Simulation summary

## Ga2O3 (space group R-3)
LDA results
total-energy difference E − E_C2/m: 26.66 meV atom⁻¹

## trigonal Se (space group P3_221)
LDA results
remark: doubtful: it includes the strain energy of another functional's geometry
total-energy difference E − E_C2/m: -71.04 meV atom⁻¹

## Si-III
PBEsol results
remark: doubtful: it includes the strain energy of another functional's geometry
total-energy difference E − E_C2/m: 51.13 meV atom⁻¹

## ZrTiN2 (space group R-3m)
LDA results
remark: doubtful: it includes the strain energy of another functional's geometry
total-energy difference E − E_C2/m: -2.87 meV atom⁻¹